Simulation summary

| Crystal | Method | Internal Ti-C bond length of the adsorbate [Å] |
|---|---|---|
| Ti(N(CH3)2)2CpN adsorbed on N/Ti-terminated TiN(100) | rev-vdW-DF2 | 2.46 |